{"compound": "clean (101̄0)-oriented GaN surface", "system": "intact adsorbed HfCl4, adsorption density 1.01 nm⁻²", "method": "r2SCAN on r2SCAN+rVV10 geometries", "vacuum level (VL) shift due to the adsorbate, referenced to the adsorbate-free surface [eV]": 0.26}
{"compound": "P on Si's site near the interface of SiO2 on Si(001) (model 3)", "system": "d = 1.5 Å from interface 2 into a-SiO₂, local coordination 4 × O", "method": "TASK", "remark": "one site in one model; one charge is only metastable; includes a wider rearrangement of the stack; not converged with the cell's size; the same calculation in HSE06 missed its lab check", "+1/-1 trap level above the silicon valence band edge [eV]": 1.50, "0/-1 trap level above the silicon valence band edge [eV]": 1.44}
{"compound": "m-HfO₂(001)/a-SiO₂ heterostructure", "system": "O atom (bonded to 1 Si at 1.57 Å and 1 Hf at 2.00 Å with an angle of 152°; 3.1 Å from the defect's centre; 1.5 Å into the amorphous SiO2 from the interface) at an O vacancy with added 2 H (charge -2; 1.2 Å into the monoclinic HfO2 from the interface) in a stack", "method": "HSE06 ΔSCF", "remark": "atoms' shifts narrowly missed their lab check; one small model of the interface", "O 1s core-level shift (CLS) referenced to the same atom in the defect-free cell [eV]": -0.72}
{"compound": "O-site vacancy in an amorphous InGaZnO₄ model cooled at 270 K/ps", "system": "N = 168 atoms, sample 4", "method": "HISS + transition-state theory with r2SCAN prefactors", "remark": "a learned potential made the glass; not checked against measurements; corrected for the glass's own relaxation", "lg(D_0 / cm² s⁻¹), charge state +2, Arrhenius fit over 100–400 °C": -0.6}
{"compound": "elementary step Si₃H₈* → SiH₃SiHSiH₃* + H* on RuSi(110) (CsCl structure, Ru/Si termination) precovered with 12.3 O nm⁻²", "system": "A = 0.97 nm²", "method": "optB88-vdW//rev-vdW-DF2", "remark": "the same calculation in rev-vdW-DF2 missed its lab check on clean surfaces' barriers; the surface itself rearranges; the layer rearranges into a lower form than its reference; an adsorbed state may be short-lived; it may split as it lands; the layer has a lower arrangement that the search missed; the barrier may be too high, as the path starts above the reactants' lowest state; counts from the reactant's rearranged layer; the top may be too high, as its layer is in a higher form than the reactant's; the search may have missed a lower arrangement of the layer; may include a further rebuilding of the surface; a lower path, on which other bonds change too, may exist", "activation barrier relative to the adsorbed reactant [eV]": 0.77}
{"compound": "Rh(111) (clean)", "system": "band of the W-Cl stretch of Cl bonded to Rh and W (mixed with the Rh-Cl stretch of Cl bonded to Rh and W; one mode per cell) at the reacting site after the step WCl5 → WCl4* + Cl*, simulation cell of 1.0 nm²", "method": "r2SCAN+rVV10", "remark": "not checked against measurements; the product may have lower forms", "infrared intensity I_⊥ (per cell, field perpendicular to the surface plane) [km/mol]": 0.9}
{"compound": "aluminium nitride", "system": "Hf on the Al site neighboring Ge on the Al site, charge +1, spin 1/2, about C1 symmetry, nucleus: Al with 4 N at 1.88 to 1.90 Å, 5.3 Å from the atom with the most spin", "method": "HSE06", "remark": "this charge is never the stable one; the isotropic part lacks core polarization", "smallest-magnitude principal value of the ²⁷Al hyperfine tensor [MHz]": 16.3, "intermediate-magnitude principal value of the ²⁷Al hyperfine tensor [MHz]": 16.4, "largest-magnitude principal value of the ²⁷Al hyperfine tensor [MHz]": 19.2}
{"compound": "cubic trimolybdenum silicide", "space_group": "Pm3̄n", "system": "Nb at an interstitial site", "method": "r²SCAN", "remark": "not checked against measurements; it pushes an atom of Mo off its site", "heat of solution of Nb from bulk niobium [eV]": 7.39}
{"compound": "substitutional Ag at the Mo site 1.7 Å below the Si-terminated (101̄1) surface of hexagonal MoSi₂", "system": "Ag moves off-site on relaxation", "method": "rev-vdW-DF2", "remark": "this method missed its lab check on pure metals", "substitution energy E_sub (Ag on the Mo site, elemental solid reference states) [eV]": 2.03, "impurity segregation energy, E(this site) − E(same site type 4.6 Å deep) [eV]": -1.31}
{"compound": "Si–Si bond cleavage by water in the Si cluster model SiF₃-SiH₂OH in the aqueous phase", "system": "in neat water with 3 additional explicit waters, associative route", "method": "PBE0-D3(BJ)/SMD//B3LYP-D4", "remark": "this method missed its lab check; the change with temperature is unreliable", "log10(k_Eyring/s⁻¹) per bond at 80 °C in pure water": -2.2, "log10(k_Eyring/s⁻¹) per bond at 160 °C in pure water": -0.9}
{"compound": "amorphous indium gallium zinc oxide with an atomic ratio of In:Ga:Zn = 3:2:1", "system": "O atom (bonded to 1 In, 1 Ga and 1 Zn at 1.84 to 2.06 Å), pristine, quenched model 8", "method": "HSE06 on r2SCAN geometries", "remark": "such values missed their lab check; a learned potential made the glass", "¹⁷O QCC (C_Q) [MHz]": -3.27}
{"compound": "ScF3(100) at its sixfold site", "system": "ligand transfer F* + SiCl4 → Cl* + SiFCl3, which hands Cl to a top Sc atom (originally bonded to 6 F), 1.62 nm² cell", "method": "r2SCAN+rVV10", "remark": "this method missed its lab check on barriers; a more strongly bound state lies off this path", "max_(i<j) (E_j − E_i) along the reaction path, including desorption [eV]": 0.66}
{"compound": "hexagonal La2O3", "space_group": "P-3m1", "system": "Pt on La's site, in the growth that favours it most, with chemical potentials relative to the elements of -0.49 eV for Pt and -7.53 eV for La", "method": "r2SCAN with HSE06 band edges", "remark": "not checked against measurements", "formation energy (charge -1, Fermi level at VBM) [eV]": 3.60, "formation energy (charge -2, Fermi level at VBM) [eV]": 7.45, "formation energy (charge -3, Fermi level at VBM) [eV]": 10.27, "energy of defect formation with the Fermi level at the gap centre [eV]": 0.96}
{"compound": "one helium atom introduced into the amorphous WSi₂ structure", "system": "in one cell, at the most stable site, with nearby atoms Si 2.55, Si 2.64, Si 2.68, Si 2.69, Si 2.71, Si 2.73, Si 2.75, W 2.96, W 3.39, W 3.41, W 3.44, W 3.45, W 3.55, W 3.61, W 3.76 Å away, without zero-point energy", "method": "r²SCAN", "remark": "not checked against measurements; a most stable site has a host atom moved to another place, and a lower one may have been missed; a learned potential made the glass", "solution energy at the most stable site per atom, relative to He gas [eV]": 1.03}
{"compound": "α-quartz SiO2(10-10) with 7.6 vicinal silanols per nm², after replacing 5.3 OH per nm² by F", "system": "cell area 1.31 nm²", "method": "r2SCAN+rVV10", "highest occupied state of the slab's upper half relative to the vacuum level [eV]": -8.72, "LUMO level of the upper half of the slab relative to vacuum [eV]": -1.77}
{"compound": "MFM capacitor at V = 0 (film: Pca21 HfO₂ (111), both electrodes: Ru (0001))", "system": "6 cation planes thick, hcp Ru strained to fit the film, abrupt single-domain model, polarization counted from cubic fluorite, with 1 O removed for each outermost cation at its top interface", "method": "RPBE on r2SCAN+rVV10 geometries", "remark": "not checked against measurements", "difference in average electron barrier height of the two interfaces (polarization up minus down) [eV]": -0.28, "E_up − E_down per unit area [J m⁻²]": 0.24}
{"compound": "an extra C atom in amorphous Ti47N33O20", "system": "in one cell, at the highest saddle of the easiest endless path, with nearby atoms N 1.89, Ti 2.02, N 2.04, Ti 2.08, Ti 2.16, Ti 2.22, Ti 2.58 Å away, without zero-point energy", "method": "r²SCAN", "remark": "not checked against measurements; an unconverged hop may be higher; for H in metallic glasses such barriers are mostly above the measured ones; a learned potential made the glass", "permeation activation energy E_perm per atom, with bulk diamond as carbon reference [eV]": 3.86}
{"compound": "the aqueous cleavage of the Ta-O bond of TaO(OH)2-OTaO(OH)2 (a cluster model of Ta2O5) by H3PO4", "system": "3 further explicit waters, etchant at 1 mol/L, a path on which the metal first binds the new group", "method": "ωB97M-V/SMD//B3LYP-D4", "remark": "this method missed its lab check; the metal has fewer neighbors than in many solids, so may react far more easily than its film; the metal may hold too few waters; ωB97M-V's barriers on metals are below measured ones; forms with a further bridge, which can be much lower, were left out", "gas-phase electronic contribution to the activation free energy at 25 °C [kJ mol⁻¹]": 156.3, "continuum solvation contribution to ΔG‡ at 25 °C [kJ mol⁻¹]": -92.8, "ΔZPVE term in ΔG‡ (25 °C) [kJ mol⁻¹]": -3.1, "thermal enthalpy term ΔH‡_therm of the Gibbs energy of activation at 25 °C [kJ mol⁻¹]": -2.3, "-TΔS term in the Gibbs free energy barrier at 25 °C [kJ mol⁻¹]": 2.4}
{"compound": "amorphous indium gallium zinc oxide with an atomic ratio of In:Ga:Zn = 2:1:3", "system": "O atom (bonded to 1 In and 4 Zn; 3.70 Å from the defect) at interstitial H (charge +1; as a hydroxyl; nearest metals Zn at 2.4 Å, Zn at 2.5 Å, Zn at 2.6 Å, Ga at 2.9 Å and Zn at 3.2 Å)", "method": "HSE06 on r2SCAN geometries", "remark": "such values missed their lab check; a learned potential made the glass; includes a lasting rearrangement of the glass; the sign means little, as η is near 1", "¹⁷O QCC (C_Q) [MHz]": 1.19}
{"compound": "non-polar Pbcn phase of Hf₀.₇₅Zr₀.₂₅O₂ with 6.25% of the cations replaced by Mg and 3.12% of the O sites vacant for charge compensation", "system": "cell and ions relaxed to zero stress, single Hf₂₃Zr₇Mg₂O₆₂ SQS cell", "method": "r2SCAN+rVV10", "remark": "not checked against measurements", "shortest edge length of the pseudo-cubic unit cell [Å]": 4.941, "intermediate pseudocubic lattice parameter [Å]": 5.198, "largest of the three pseudocubic cell lengths [Å]": 5.645}
{"compound": "diamond(111), with one H on each top C atom, after adsorbing 13.7 H per nm²", "system": "removal of one surface atom as CH4(g), cell area 0.88 nm²", "method": "rev-vdW-DF2//r2SCAN+rVV10", "remark": "not checked against measurements; a rebuilt layer, which a real surface needn't reach; an upper bound", "energy cost of removal at the easiest site found, with any ligands abstracted from the surface [eV]": 3.78}
{"compound": "adsorbate-free wurtzite-type ZnO(101̄0)", "system": "N atom (in C6H18N3Sn; bonded to 2 C and Sn, and to Zn of the surface; one of 2 alike) of the adsorbed product of the step Sn(NMe2)4 → Sn(NMe2)3* + NMe2*, adsorption density 0.75 nm⁻²", "method": "PBEsol ΔSCF on r2SCAN+rVV10 geometries", "remark": "its lab check passed, but had no case like this; the product may have lower forms", "E_B(N 1s) (adsorbate-free surface E_vac = 0, calibrated to one experimental line) [eV]": 404.13}
{"compound": "4H-carborundum", "system": "Zn on the Si site, hexagonal (h) Si lattice site, total magnetic moment 2 μB in charge state 0 and 1 μB in charge state -1, metastable form for charges 0 and -1", "method": "DD-r2SCAN", "remark": "the spin is unsure", "mass-weighted atomic displacement between the relaxed 0 and -1 charge states [amu^½ Å]": 0.97, "peak atomic displacement for the 0/-1 charge-state pair [Å]": 0.09}
{"compound": "Si(100)-(2×1) with one OH and one H coadsorbed on each dimer in a non-alternating arrangement along the row", "system": "Si atom (in F2Si; bonded to 2 F, and to O and Si of the surface) of reacted SiF2 (turned into F2HOSi (with OH from the slab, on Si)), adsorption density 0.85 nm⁻²", "method": "r2SCAN ΔSCF on r2SCAN+rVV10 geometries", "remark": "not checked against measurements; the surface is metastable, as it has a lower form; other products may be lower", "ΔBE(Si 2p3/2) vs. gas-phase SiF₂ (reference Si bonded to 2 F) [eV]": -3.45, "ΔBE_initial(Si 2p3/2) vs. Si bonded to 2 F in SiF₂(g) [eV]": -0.56, "screening contribution to the Si 2p3/2 binding energy shift with respect to Si bound to 2 F atoms in gaseous SiF₂ [eV]": -2.89}
{"compound": "beta-yttrium(III) fluoride", "system": "H on the F site, site 8d, coordination Y ×3, F ×8, d_avg = 2.55 Å", "method": "r2SCAN with HSE06 band edges", "remark": "a further charge may be stable", "highest stable defect charge state [e]": 2}
{"compound": "amorphous Al2O3 with 7.2 OH per nm²", "system": "reaction O-H* + Si2Cl6 → O-Si(SiCl3)Cl2* + HCl (first ligand exchange; SiCl3 = trichlorosilyl), 1.11 nm² cell", "method": "HSE06-D3(BJ)//r2SCAN+rVV10", "remark": "r2SCAN+rVV10 missed its lab check on barriers; a higher saddle may lie on the way; one patch of a glass that a learned potential made; other bonds change too", "activation barrier relative to the adsorbed state [eV]": 0.20, "transition-state energy relative to the separated reactants [eV]": -1.38, "barrier for the back reaction of the adsorbed products [eV]": 0.55, "ΔE‡_overall, largest rise from any state to a subsequent one, desorption step included [eV]": 0.46}
{"compound": "a single Fe adatom at an A step (with a square microfacet) of Hf(0001)", "method": "GGA-PBEsol", "remark": "the same calculation in r2SCAN+rVV10 missed its lab check on metal adatoms; functionals disagree on its spin", "adatom adsorption energy at the lower step edge, referenced to the isolated atom (negative if bound) [eV]": -5.810}
{"compound": "beta-Si₃N₄ (0001) surface, 6.0 NH₂/nm² + 6.0 NH/nm²", "system": "reaction N-Zr(NEtMe)3* + NH3 → N-Zr(NH2)(NEtMe)2* + HNEtMe (co-reactant's ligand exchange; following N-H* + Zr(NEtMe)4 → N-Zr(NEtMe)3* + HNEtMe; the grafted Zr is bonded to one NH and one NH2 of the surface), surface supercell of 1.50 nm²", "method": "transition-state theory on RPBE//r2SCAN+rVV10", "remark": "r2SCAN+rVV10 missed its lab check on barriers", "log10 of the surface reaction rate constant in s⁻¹, starting from the adsorbed state, at 300 °C": 6.9, "log10 of the surface reaction rate constant in s⁻¹, starting from the adsorbed state, at 400 °C": 7.8}
{"compound": "HfS₂ (P-3m1) with V replacing 4.17% of the Hf atoms, i.e. 6.2×10²⁰ V atoms per cm³", "system": "charge-neutral periodic doped supercell of the layered bulk, at the pristine r2SCAN+rVV10 lattice parameters", "method": "r2SCAN+rVV10", "remark": "not checked against measurements", "mean linear eigenstrain of the cell [%]": -0.251, "lattice strain parallel to c on releasing the cell constraint [%]": -0.147, "fractional change in lattice spacing normal to c if the supercell were relaxed [%]": -0.303, "fractional lattice constant change divided by dopant number density [Å^3]": -4.05, "computed ΔE_g from dopant-induced strain only [eV]": -0.028}
{"compound": "reaction Ta(N(CH3)2)5(g) + (CH3)2NNH2(g) → TaN(s) + 4 HN(CH3)2(g) + 2 CH3NCH2(g)", "method": "r2SCAN+rVV10//rev-vdW-DF2", "remark": "this method missed its lab check, putting depositions too far uphill", "ΔE_el for the reaction [eV]": 0.19, "reaction Gibbs energy at 200 °C with all gaseous species at partial pressures of 1 bar [eV]": -3.17, "reaction Gibbs energy at 300 °C with all gaseous species at partial pressures of 1 bar [eV]": -3.82, "reaction Gibbs energy at 400 °C with all gaseous species at partial pressures of 1 bar [eV]": -4.46}
{"compound": "B-doped rutile TiO₂ with 1 B replacing Ti and 1 interstitial H per 16 formula units", "system": "minimum-energy configuration among those examined, symmetry P1, at zero applied stress", "method": "GGA-PBEsol", "remark": "not checked against measurements; the rutile cell can't hold a distortion that may lower it", "softest optical mode frequency at Γ (49 atoms per cell, LO-TO splitting not included) [cm⁻¹]": 64, "highest long-wavelength optical phonon frequency (49-atom cell, no longitudinal-transverse splitting) [cm⁻¹]": 3158}
{"compound": "cubic aluminium", "space_group": "Fm3̄m", "system": "I bound to a monovacancy", "method": "r²SCAN", "remark": "not checked against measurements; the small cell strains the interstitial, raising its energy", "log10 of the vacancy concentration per host atom required to trap 50% of the I at 100 °C": -53.7, "log10 of the vacancy concentration per host atom required to trap 50% of the I at 400 °C": -29.3, "log10 of the vacancy concentration per host atom required to trap 50% of the I at 800 °C": -17.9}